DFT results

Sr2AuBi [Fm-3m]; GGA-PBEsol; CBM effective mass 0.11 m0
tetragonal gallium(III) telluride [I4₁md, No. 109]; TPSS (remark: doubtful); CBM effective mass 0.39 m0; vs experimental value: Ga2Te3 (α, cubic, F-43m): electron mass = 0.39 m_e